Calculations on C8H6I4 [P-1] with PET-OMAD-S+D3(BJ) (machine-learned potential) yield a frequency of the lowest Γ-point optical mode (negative values denote imaginary frequencies) of 38.06 cm-1. With SCAN, we obtain for monoclinic PtMoS4 [C2/m] (with the lattice vectors of PtMoSe4) a density of states within about 0.2 eV of the Fermi energy of 0.541 states/eV per atom. With DFT (PBEsol), we obtain for tetragonal CrCu3 [I4/mmm] a bulk modulus of 151 GPa. With vdW-DF-cx, we obtain for orthorhombic AgIn5 [Cmmm] (remark: doubtful: it includes the strain energy of another functional's geometry) a formation enthalpy of 0.04 eV/atom.